Computed values

## AgCl(100) grown on InP(100)
r2SCAN+rVV10 results
work of separation (WoS): 0.853 J/m2
shortest nearest-neighbor distance across the interface: 2.36 Å
interface dipole potential step ΔV: 0.678 eV

## In(101) deposited on δ-MoN-structured MoN(10$\bar{1}$1)
r2SCAN+rVV10 results
interfacial cleavage energy: 2.13 J/m2
W$_{adh}$ (upper limit 2 × metal surface energy): 1.03 J/m2
contact angle θ: 0 °
interface spacing: 2.15 Å